{"compound": "CoNiGeSi", "space_group": "Pmc21", "system": "(010) surface, 11.8 Å film", "method": "PET-OMat-S (machine-learned potential)", "surface energy per unit area [J m-2]": 1.9}
{"compound": "(001) orthorhombic CoSbS surface", "space_group": "No. 61", "system": "film 17.3 angstroms in thickness", "method": "DFT-PBEsol", "surface energy per unit area [J m-2]": 0.9}
{"compound": "(100) tetragonal LaCoSi surface", "space_group": "No. 129", "system": "film 10.0 angstroms in thickness", "method": "DFT-r2SCAN", "surface energy per unit area [J m-2]": 1.3}
{"compound": "(100) tetragonal Bi2O2Se surface", "space_group": "No. 139", "system": "film 5.9 angstroms in thickness", "method": "DFT-PBE", "surface energy per unit area [J m-2]": 0.7}
{"compound": "(010) monoclinic GaAlNP surface", "space_group": "No. 8", "system": "film 5.2 angstroms in thickness", "method": "PBE+D3", "remark": "doubtful: it includes the strain energy of another functional's geometry", "surface energy per unit area [J m-2]": 1.1}
{"compound": "Hf2Au", "space_group": "I4/mmm", "system": "(001) surface, 17.6 Å film", "method": "DFT-PBE", "surface energy per unit area [J m-2]": 2.7}
{"compound": "(010) monoclinic ordered Zr0.5Ti0.5NbN2 surface", "space_group": "No. 12", "system": "film 7.8 angstroms in thickness", "method": "PET-MAD-S 1.6 (machine-learned potential)", "surface energy per unit area [J m-2]": 2.6}
{"compound": "(100) orthorhombic MgZn2Te3 surface", "space_group": "No. 44", "system": "film 10.9 angstroms in thickness", "method": "DFT-r2SCAN", "surface energy per unit area [J m-2]": 0.3}